Simulation summary

At the r²SCAN+rVV10 level, a free-standing (110) film of 12 cation layers cut from tetragonal (P42/nmc) HfO2 (indexed on a 3.6 × 3.6 × 5.2 Å cell, bare) (remark: this method missed its lab check; it may have no barrier to the lower form; only metastable) shows a percentage change from bulk in the separation of cation layers 1 and 2 (labelled from the surface inwards, mean of upper and lower faces) of 5.1 %, a percentage change from bulk in the separation of cation layers 2 and 3 (labelled from the surface inwards, mean of upper and lower faces) of 4.7 %, a percentage change from bulk in the separation of cation layers 3 and 4 (labelled from the surface inwards, mean of upper and lower faces) of 2.0 %, a percentage change from bulk in the separation of cation layers 4 and 5 (labelled from the surface inwards, mean of upper and lower faces) of 1.2 %, a percentage change from bulk in the separation of cation layers 5 and 6 (labelled from the surface inwards, mean of upper and lower faces) of 0.3 % and a percentage change from bulk in the separation of cation layers 6 and 7 (labelled from the surface inwards, mean of upper and lower faces) of 0.2 %.